Simulation summary

Calculations on BeHgTe2 [#122] (light: 638, lifetime: 1, gap: HSE06, bands: semilocal) with a photovoltaic cell's simulation (drift-diffusion, with HSE06's gap and AMSET on r²SCAN's bands) yield a PCE under a 638 nm laser of 44.5 %, an open-circuit voltage (V_OC) at a laser wavelength of 638 nm of 1.17 V, an I_sc per watt of incident laser power at 638 nm of 458 mA/W and a FF under 638 nm laser irradiation of 83 %.
Calculations on BaO5RuSn [#2] with r2SCAN yield a highest magnetic moment on any atom of 0.92 Bohr magnetons and a μ_0M_s of 0.00 T.